DFT results

r²SCAN gives Y4CoGa3 [Pmm2, No. 25] a K0 of 68 GPa.

r²SCAN gives YPt2Au3 [P6/mmm, No. 191] an E_f of -0.53 eV per atom.

r²SCAN gives Zr5Pb3O [P63/mcm, No. 193] a K0 of 119 GPa.

r²SCAN gives KBa2Nb3O9 [P-3m1, No. 164] an electron–phonon coupling constant times mean square phonon energy (r2SCAN, including any spin–orbit correction) of 467 meV², a logarithmic moment ω_log of the Eliashberg spectral function at the r2SCAN level, after any spin-orbit correction of 40.3 meV and a thermodynamic critical field μ₀H_c(T = 0 K) of 0 mT.

r²SCAN predicts that Zr6NiBi2(21-30) surface [P-62m, No. 189] (spin polarization neglected) has a specific surface energy of 1.47 J m-2.

r²SCAN predicts that LaAg3S3 [R-3] has a volume of 22.9 Å^3/atom.

r2SCAN, with independent particles gives Fe5Al8 [I-43m, No. 217] a 248 nm k value of the film of 2.86 and a n_film(248 nm) of 2.42.

r2SCAN, for the best-conducting or the mean polarisation predicts that TaWS4 [P-6m2, No. 187] has a photon energy at which the interband ε2 reaches 1 for the best-conducting or the mean polarization of 0.97 eV and a first plasmon energy Ep (best-conducting or mean polarisation) of 0.74 eV.

r²SCAN gives Mg2CdO3 [Immm, No. 71] a magnetization M of 0.00 μ_B/atom.

GGA-PBEsol gives Pt5B2 [C2/c, No. 15] (wavelength: 633, thickness: 10) a smallest principal plasma frequency ħω_p of 4.62 eV, an intermediate principal plasma energy normalized to the largest of 0.94, an optical reflectivity at a wavelength of 633 nm of 55 %, a plasmonic quality factor −ε1/ε2 at 633 nm of 0.15, a CIELAB lightness of 76 and a red–green coordinate a* of 1.

r²SCAN predicts that antiperovskite Sc3AlC [Pm-3m] has an E_f of -0.69 eV per atom.

r²SCAN gives ordered Ga0.5Al0.5Sb [P-4m2, No. 115] a calculated density of 4.84 g/cm³, a ΔE vs. competing phases of 3 meV per atom and an E_coh of 3.13 eV per atom.

r²SCAN predicts that Nb5Sb4(110) surface [I4/m, No. 87] has a specific surface energy of 0.73 J m-2.

r2SCAN+U predicts that CaGaTi(PO4)3 [R3c, No. 161] has a shear modulus of 63 GPa and a modulus of elasticity in tension of 165 GPa.

r²SCAN predicts that Cd3Te2S [Imm2, No. 44] has a volume of 31.6 Å^3/atom.

r2SCAN+rVV10 predicts that Sr2GeSe4(100) surface [Ama2, No. 40] has a specific surface energy of 0.55 J m-2.

r2SCAN+rVV10 predicts that Hf2CSb [P63/mmc, No. 194] has a volume of 17.2 Å^3/atom.

Boltzmann equation in r2SCAN+U+rVV10 predicts that CrBr3 [P63/mcm, No. 193] (remark: without scattering by spins) has a smallest principal value of the lattice thermal conductivity tensor at 300 K from the Boltzmann transport equation with r²SCAN+U of 0.78 W/(m K), a lattice thermal conductivity anisotropy κ_max/κ_min at 300 K (r2SCAN+U, BTE) of 20.46 and an isotropic average of κph (300 K, r²SCAN+U including dispersion interactions) of 5.81 W/(m K).

the bands' velocities (r2SCAN, with PBEsol's spin-orbit correction) predicts that BaIrIn4 [Pmma, No. 51] has an unscreened plasma frequency (r2SCAN, spin-orbit corrected where applicable) of 3.11 eV.

r²SCAN gives Y3NiGa10 [Pmmm, No. 47] a magnetization M of 0.00 μ_B/atom.

r2SCAN with the gap of HSE06, with independent particles gives CaZnOS [P63mc, No. 186] a 532 nm k value of the film of 0.00 and a n_film(532 nm) of 2.16.

Kwant, on bands from HSE06 with spin-orbit coupling gives BiSbS3 [Pnma, No. 62] (remark: or less, for an indirect gap, without phonons) a peak tunnelling current density under forward bias of -6 log₁₀ of A/cm².

r2SCAN+rVV10 predicts that Ti10Sn3Sb3(11-22) surface [P-62m, No. 189] has a specific surface energy of 1.53 J m-2.

r2SCAN with the coupling to phonons gives LaRhCd3 [Pnma] (spin-orbit: if heavy) a Sommerfeld coefficient γ (r2SCAN, SOC-corrected where applicable) of 10.89 mJ/(mol K²).

r²SCAN gives the (01-11) surface of Y2Mn5Co12 [R-3m] a specific surface energy of 1.91 J m-2.

r2SCAN+U predicts that Ti2VO4 [Fdd2] has a calculated Kane energy parameter of the lowest vertical band-to-band transition of 0.19 eV, a calculated absorption onset offset E_onset − Eg of 0.16 eV, a birefringence Δn at 589 nm of 0.136 and a n at 589 nm of 2.67.

r²SCAN predicts that murchisite (Cr5S6) [P-31c, No. 163] has a width of the photon-energy range with indefinite permittivity of 0.00 eV, a metric chroma (C*) of 2, a CIELAB lightness of 61, a red–green coordinate a* of 1, a color coordinate b* of 2 and a smallest principal plasma frequency ħω_p of 1.69 eV.

r2SCAN+rVV10 predicts that CdGaSbS [Pmn21, No. 31] has a K0 of 58 GPa.

DD-r2SCANH with spin-orbit coupling gives BaZnO2 [P3121] a calculated E_gap of 5.00 eV.

r2SCAN+rVV10 predicts that KLuZnTe3(010) surface [Cmcm, No. 63] has a specific surface energy of 0.29 J m-2.

AMSET (on r2SCAN's bands) predicts that barium tetragermanate-type BaSi4O9 [P321, No. 150] (wavelength: 193, thickness: 2000, diameter: 50, bias: 3, gap: HSE06, bands: semilocal, hole mobility: 1.3) (remark: with an input set by hand) has a μn (photodiode) of 14.6 cm²/Vs.

r²SCAN predicts that Bi3O5 [C2/m, No. 12] has a degree of current spin polarization (negative when minority-spin dominated) of 0.00 %, a smallest principal value of the plasma frequency tensor of 0.25 eV, a largest plasma energy ħω_p along any direction of 3.81 eV, an electron mean free path–resistivity product λρ_0 of 57.1 10⁻¹⁶ Ω m², a product of bulk resistivity and mean free path along the most favourable axis of 20.7 10⁻¹⁶ Ω m² and an rms electron velocity at the Fermi level of 5.88 10⁵ m/s.